At the DFT-PBEsol level, a (231) slab of MnIr₄ [I4/m, #87] shows a specific surface energy of 2.99 J m⁻².

At the DFT (r2SCAN) level, a (201̄) slab of Li₂Nd₃In₄ [C2/m, #12] shows a specific surface energy of 0.88 J m⁻².

According to r2SCAN+rVV10, a (001) slab of MgHgCd₂S₄ [I4̄2m, #121] has a specific surface energy of 0.75 J m⁻².

At the DFT (r2SCAN) level, the (100) surface of FeCo4Ni4 [I4/mmm] shows a specific surface energy of 2.54 J m⁻².

At the DFT (r2SCAN) level, a (110) slab of Heusler Co₂FeSi shows a specific surface energy of 2.32 J m⁻².

According to DFT (r2SCAN), a (112̄1) slab of BaMgO₂ [P3₁21, #152] has a specific surface energy of 1.09 J m⁻².

According to DFT (r2SCAN), the (10-2) surface of Li5TiAs3 [P21/c] has a specific surface energy of 0.59 J m⁻².

According to DFT (r2SCAN), a (403̄) slab of RbCr₃S₅ [C2/m, #12] (remark: may be polar) has a specific surface energy of 0.63 J m⁻².